First-principles data

formula, symmetry, method, density of states within about 0.4 eV of the Fermi level [states/eV per atom], shear modulus (Hill average) [GPa], Young's modulus (Hill average) [GPa], Poisson's ratio (Hill average)
Bi3Te2Se2, C2/m, r2SCAN, 0.362, 9.60, 25.85, 0.347